Calculations on a (101)-oriented surface of Y3ScAg2 (P4/mmm) (13.6-Å-thick slab) with HSEsol yield a vacuum work function of 3.45 eV. With PET-OMat-S (machine-learned potential), we obtain for a cadmium substitutional on silver (CdAg) (4-fold site) in Sr2Ag3ZnAl4 (C222) (substituted fraction x = 1/9) a substitution energy E_sub of 0.17 eV. Calculations on Fe13Ir3 (P4/mmm) with PBEsol yield a DOS near E_F (about ±0.4 eV) of 0.858 states/eV per atom, a spin polarisation of the electronic states near the Fermi level of 8.17 %, an isotropic shear modulus μ (Hill approximation) of 100.2 GPa, an E_VRH of 259.8 GPa, an elastic stiffness coefficient c11 of 297.4 GPa and an elastic stiffness coefficient c12 of 171.2 GPa. Calculations on Hf2MnAu9 (P4/mmm) with PET-OMat-S (machine-learned potential) yield a V/N of 18.3 A^3/atom. With SOGGA, we obtain for a phosphorus substitutional on selenium (PSe) in W2SeTe3 (P-3m1) (substituted fraction x = 1/8) (remark: doubtful: it includes the strain energy of another functional's geometry) a substitution energy E_sub of 1.14 eV. Calculations on the (311) surface of Ni3Si (Pm-3m) (4.2 Å film) with r²SCAN yield a surface energy γ of 2.37 J/m^2. With MACE-MPA-0 (machine-learned potential), we obtain for a neutral As vacancy (site 1 of 4) in Ga6AlAs4Sb3 (Cm) (42-atom cell, from the pure elements) a formation energy E_f of 2.08 eV. Calculations on CeScSi (I4/mmm) with r²SCAN (remark: doubtful: the cell isn't fully relaxed) yield an E_f of -0.64 eV atom⁻¹.